compound; space group; method; remark; highest phonon wavenumber at q = 0 (without LO–TO splitting) [cm⁻¹]
ordered Ta0.5Nb0.5O2; P-42_1m, #113; PET-OMat-S (machine-learned potential); without LO-TO splitting; 727